Simulation summary

tetragonal FeCo2 (space group P4/mmm), neutral missing Co atom (next to 8 Fe), Fe-rich environment, 24 atoms per supercell by r2SCAN -> energy of formation 1.86 eV